Calculated properties

Formula; Symmetry; Functional; Elastic constant C44 [GPa]; Elastic constant C55 [GPa]; Elastic constant C66 [GPa]
FeCoNiIr; Pmmm; r2SCAN; 141; 141; 161